Simulation summary

Compound & Space group & Case & Method & Remark & Result \\
\hline
reaction Ti(CH3)2Cp2* → Ti(CH2)(CH3)Cp2* + H* on Si-terminated C49-TiSi2(021) (axes a < c < b) & - & - & harmonic transition-state theory on optB88-vdW//rev-vdW-DF2 & the same calculation in rev-vdW-DF2 missed its lab check on barriers & log10 k$_{fwd}$ (s⁻¹) at 200 °C 0.8; log10 k$_{fwd}$ (s⁻¹) at 300 °C 2.9; log10 k$_{fwd}$ (s⁻¹) at 400 °C 4.4; log10(k$_{rev}$/s⁻¹) at 300 °C, per site at unit coverages -2.0; log10 of the reaction probability per incident gas molecule at 300 °C -4.4 \\
baddeleyite-type HfO$_2$ & - & Fe$_{Hf}$ defect, charge +2, spin 3, about C1 symmetry, nucleus: O with 1 Fe at 1.85 Å and 2 Hf at 2.10 Å, 1.85 Å from the atom with the most spin & r²SCAN on HSE06 geometries & a lower, rearranged state exists & ¹⁷O nuclear quadrupole coupling e²Qq/h -4.53 MHz; net unpaired spin inside the atomic Voronoi polyhedron 0.053 electrons \\
bare Ru(0001) surface & - & surface Ru atom (bonded to 9 Ru, and to Al of the adsorbate; level with the adsorbate-free surface's top heavy atom) beside intact adsorbed AlCl3, coverage 0.99 per nm² & r²SCAN ΔSCF on r²SCAN+rVV10 geometries & its lab check passed, but had no case like this; at best metastable, as a reacted form is lower & Ru 3d5/2 core-electron binding energy (CEBE) from E$_F$ on a scale anchored to one measured line 279.53 eV; ruthenium 3d5/2 core-electron binding energy shift (ΔCEBE) from the same level in the substrate -0.47 eV; initial-state contribution to the Ru 3d5/2 core-level shift relative to the substrate peak -0.47 eV; Ru 3d5/2 final-state shift vs. the substrate line 0.00 eV \\
protolytic elimination of HF from HfF$_4$ + HCl to form HfClF$_3$ in the gas phase & - & - & transition-state theory with Eckart tunneling on ωB97M-V//ωB97X-D3(BJ) & this method missed its lab check on rates & base-10 logarithm of the high-pressure-limit probability of reaction per collision at 100 °C -5.1; base-10 logarithm of the high-pressure-limit probability of reaction per collision at 200 °C -4.8; base-10 logarithm of the high-pressure-limit probability of reaction per collision at 300 °C -4.5; base-10 logarithm of the high-pressure-limit probability of reaction per collision at 400 °C -4.3 \\
PtCl2(CO)2 + H2 → PtH2Cl2(CO)2 (gas phase, oxidative addition) & - & - & ωB97X-D3(BJ) & - & S(products) − S(reactants) at 298 K and 1 bar -107.3 J/(mol K); change in zero-point energy on reaction 17.6 kJ mol⁻¹ \\
amorphous oxide with a metal composition of In:Ga:Zn = 2:1:2 & - & 28 Zn atoms, defect-free, quenched sample 3 & HSE06 on r²SCAN geometries & such values missed their lab check; a learned potential made the glass & mean absolute ⁶⁷Zn NQCC (C_Q) over all Zn nuclei 20.0 MHz; mean absolute ⁶⁷Zn C_Q of the 19 ZnO4 sites 20.9 MHz; mean absolute ⁶⁷Zn C_Q of the 8 ZnO5 sites 18.7 MHz \\
p(2×2)-O/Ir(111) (0.25 ML, fcc hollow) & - & C atom (in C10H28N5Ta; bonded to N, and to 3 Ir of the surface) of reacted Ta(NMe2)5 (split into C10H28N5Ta (on Ir and O) and 2 × H (on Ir)), coverage 0.98 per nm² & r²SCAN on r²SCAN+rVV10 geometries & other products may be lower & initial-state Bader charge of C (no core hole) 0.33 e; q$_{Bader}$(C) with the core hole (hole charge included) -0.51 e; increase in the adsorbate's Bader electron population with the core hole (an overestimate of the charge transfer) 1.23 \\
diamond cubic Si & Fd-3m, no. 227 & Nb$_{i}$ defect, net spin 1 μB at charge 0 and 0 μB at charge -1 & DD-r²SCAN & such barriers missed their lab check, and real ones can be far lower & ΔE$_b$ for electron capture, q = 0 (classical, from potential energy curves along the configuration coordinate) 0.13 eV; Marcus barrier for electron capture in charge state 0 0.09 eV; Marcus barrier for hole capture in charge state -1 2.44 eV \\
gas-phase ion-pair formation e⁻ + iPrCpH → C7H9⁺ (SMILES C[CH]C1=CC=CC1) + CH3⁻ + e⁻ & - & parent molecule: 1-isopropylcyclopentadiene & B2GP-PLYP-D3(BJ)//ωB97X-D3(BJ) & not checked against measurements & 0 K thermochemical threshold energy 9.30 eV \\
beta-Si$_3$N$_4$ & P6$_3$/m, no. 176 & Pd$_{Si}$ defect, in its lowest form at each charge & HSE & not checked against measurements & relaxation volume for q = -2, E$_F$ at the VBM 13.6 Å3; relaxation volume in charge state -2 with the Fermi level at the conduction band minimum 9.1 Å3 \\
single Zn-for-Al substitution in the surface plane of Al$_3$Sc(111) with mixed Al/Sc termination & - & - & rev-vdW-DF2 & - & vertical position of Zn above the clean surface's outermost atoms -0.20 angstrom; shift of Zn from its lattice site 0.21 angstrom; distance between Zn and the closest Al atom 2.82 angstrom; distance between Zn and the closest Sc atom 2.90 angstrom; partial charge on Zn from Bader analysis -0.62 e; largest shift in a host atom's position 0.05 angstrom \\
homogeneous gas reaction in which SiHCl$_3$ and BH$_3$ swap ligands to yield SiH$_2$Cl$_2$ and BH$_2$Cl & - & - & CCSD(T)//ωB97X-D3(BJ) & not checked against measurements & 298 K activation enthalpy for the singlet channel measured from the separated-reactant asymptote 61.2 kJ mol⁻¹ \\
4H-SiC & - & Si$_{i}$ defect, 4H polytype, charge +3, spin 1/2, about C3v symmetry, nucleus: C with 4 Si at 1.88 to 1.90 Å, 4.47 Å from the atom with the most spin & DD-PBE0 on HSE06 geometries & this charge is never the stable one & ¹³C Fermi contact term a 6.19 MHz; b(¹³C) (where A∥ = a + 2b) 0.33 MHz; net unpaired spin inside the atomic Voronoi polyhedron 0.002 electrons \\
O_i point defect near the interface of a-Al$_2$O$_3$ on a-InGa$_3$Zn$_2$O$_8$ & - & 6.4 Å into the amorphous InGa3Zn2O8 from interface 2, bonded to 1 O at charge +2, bonded to 1 Ga + 2 In + 1 Zn at charge -2 & HISS & one site in one model; a metastable level in HSE06; the glass itself may hold the carrier; the defect moves or rebonds away from this site; the same calculation in HSE06 missed its lab check & Fermi level above the amorphous InGa$_3$Zn$_2$O$_8$ VBM at which charge states 0 and -1 have equal formation energy 2.84 eV \\
zinc-blende InAs & F-43m & F on As's site, neutral, F relaxed off the site, like an interstitial beside a vacancy & HSE06 (partly with r²SCAN force constants) + T-matrix and Boltzmann transport & the same calculation in r2SCAN missed its lab check; rough, as a distortion around the defect is nearly unstable & critical defect concentration for a 10% drop in κ$_L$ at 300 K 2.8e+18 per cm³; critical defect concentration for a 50% drop in κ$_L$ at 300 K 4.6e+19 per cm³ \\
gas-phase EI fragmentation of Ni(allyl) giving [allyl]⁺ + Ni + 2e⁻ & - & - & CCSD(T)//ωB97X-D3(BJ) & not checked against measurements & 0 K thermochemical threshold energy 10.40 eV \\
pristine Al(111) & - & band of the symmetric Hf-Cl stretch of Cl bonded to Hf (one mode per cell) at the reacting site after the step HfCl4 → HfCl3* + Cl*, 1.1 nm² cell & GGA-PBEsol & such values missed their lab check in r2SCAN+rVV10; the product may have lower forms & harmonic vibrational wavenumber ν̃ 350 1/cm \\
amorphous InGaZnO4 of low density (5.53 g/cm³) & - & In atom (neighbours O at 2.06, 2.09, 2.30, 2.35 and 2.38 Å; H at 1.92 Å; nearest metal Zn at 3.14 Å; 1.92 Å from the defect) at an O vacancy holding two H (charge +2; as one H on metal and a hydroxyl; the missing O was bonded to 2 In and 1 Zn; nearest metals In at 2.1 Å, In at 2.1 Å, Zn at 2.6 Å, Zn at 3.6 Å and Zn at 3.6 Å) & r²SCAN ΔSCF & not checked against measurements; a learned potential made the glass; without the cell's charged background, about 0.2 eV higher per unit of positive charge & In 3d XPS binding energy shift vs. the mean over In atoms in the defect-free film 0.19 eV \\
silanol-terminated SiO$_2$(101) in the α-cristobalite structure, α$_{OH}$ = 4.9 OH/nm² (single silanols only) & - & reaction O-BCl2* + NH3 → O-BCl(NH2)* + HCl (co-reactant's ligand exchange; following O-H* + BCl3 → O-BCl2* + HCl; the grafted B is bonded to one O of the surface), 1.63 nm² cell & r²SCAN+rVV10 & other bonds change too & ZPE(separated products) − ZPE(separated reactants) -0.03 eV \\
gas-phase dissociation ZrCp2Cl2 → ZrCpCl2 + Cp & - & - & B2GP-PLYP-D3(BJ)//ωB97X-D3(BJ) & not checked against measurements & energy required to break the bond at T = 0 K 3.99 eV \\
antipolar orthorhombic (Pbca) Hf0.5Zr0.5O2 with Ca on 3.12% of the cation sites and compensating vacancies on 1.56% of the O sites & - & clamped to the polar phase's (001) plane at -3% biaxial strain, in its own lowest orientation, one quasi-random Zr16Hf15CaO63 cell & r²SCAN+rVV10 & - & average effective coordination number of O 3.4; mean bond distance of O to its bonded neighbours 2.131 angstrom \\
reaction Mo(cyclo[CCHCHCHCH])(Cp)* → Mo(Cp)* + cyclo[CCHCHCHCH]* on Mo(321) & - & - & rev-vdW-DF2 & - & Mo-C separation at the saddle point for the dissociating bond 2.98 angstrom; magnitude of the TS imaginary frequency with the slab atoms held fixed 87 1/cm; net Bader charge of the adsorbate at the transition state -0.93 e; zero-point energy correction to the forward activation energy 0.01 eV \\
isolated neutral Na–Kr atom pair & - & lowest electronic state found, the interaction energy over the bare nuclei's repulsion & scalar-relativistic r²SCAN & not checked against measurements & Coulomb screening function at an internuclear distance of 0.2 Å 0.267; Coulomb screening function at an internuclear distance of 0.25 Å 0.210; Coulomb screening function at an internuclear distance of 0.3 Å 0.165; Coulomb screening function at an internuclear distance of 0.35 Å 0.131; Coulomb screening function at an internuclear distance of 0.4 Å 0.106; Coulomb screening function at an internuclear distance of 0.45 Å 0.0872 \\
the reaction SiF* + H* → HF* + Si* on Si-terminated Mo5Si3(110) & - & - & optB88-vdW//rev-vdW-DF2 & the same calculation in rev-vdW-DF2 missed its lab check & ΔE‡ from the separately adsorbed reactants 2.53 eV \\